First-principles data

When Mg3Y3PtSi2 (P-62m) is calculated with GGA-PBEsol, the B0 is 82 GPa.

When ScInAlN₃ (P3m1) (pressurized to 8 GPa) is calculated with HSE06+BSE, the n(589 nm) with excitonic effects is 2.757.

When LuScTe2BrCl (Pmm2) (+3% biaxial strain in the (001) plane) is calculated with PET-OMAD-S+D3(BJ) (machine-learned potential) (remark: without LO-TO splitting), the top zone-centre optical mode is 269 cm^-1.

When Sr₃PbS₄ (Pmmm) (using the Sr₃PbSe₄ cell parameters) is calculated with r2SCAN0, the calculated lowest direct bandgap is 3.974 eV.

When HfIn2Al (I-4m2) is calculated with HSE06 hybrid DFT, the density of states N(E) averaged over approximately EF ± 0.2 eV is 0.267 states/eV per atom and the Fermi-surface average of vF is 8.402 10⁵ m/s.

We ran r2SCAN+SOC on CoBiS (Pmn21) (+2.25% biaxial strain in the (010) plane) and found that its density of states N(E) averaged over approximately EF ± 0.2 eV is 0.244 states/eV per atom, its E_strain is 10.28 meV atom⁻¹ and its average in-plane normal stress (+ tensile, − compressive) is 3.942 GPa.

When ordered PtGeTe₀.₅S₀.₅ (P2₁) is calculated with GAM, the E_form is -0.21 eV/atom.

When ε1-Cu₃Ge (Pmmn) ((001) plane strained biaxially by -1.5%) is calculated with r2SCAN+SOC, the density of states N(E) averaged over approximately EF ± 0.2 eV is 0.269 states/eV per atom, the E_strain is 3.271 meV atom⁻¹ and the average in-plane normal stress (+ tensile, − compressive) is -2.819 GPa.

When Ti₆PtSn₂ (P6̄2m) is calculated with HSEsol, the calculated energy gap is 0.00 eV.

When CaAg3Ga2 (P6/mmm) is calculated with GGA-PBEsol (remark: without LO-TO splitting), the top zone-centre optical mode is 212 cm^-1.

We ran r2SCAN meta-GGA on AgPt₅ (P4/mmm) (using the AgAl₅ cell parameters) and found that its room-temperature resistivity is 18.9 micro-ohm cm.

We ran r2SCAN meta-GGA on MnNiGa (P6₃/mmc) (remark: without LO-TO splitting) and found that its top zone-centre optical mode is 296 cm^-1.

When HfMoPtS₆ (P3m1) is calculated with PBEsol+DMFT, the calculated energy gap is 0.00 eV.

When Na2AsPS4 (P1) (+2% uniaxial strain along [001], other dimensions held) is calculated with optB86b-vdW, the calculated energy gap is 1.42 eV.

We ran HSE06 hybrid DFT on ordered Ta₀.₅Nb₂.₅N₅ (Cm) and found that its E_form is -0.98 eV/atom.

We ran PET-MAD-S 1.6 (machine-learned potential) on MgZr₂Ga (P4/mmm) and found that its volume per atom is 20.0 Å^3/atom.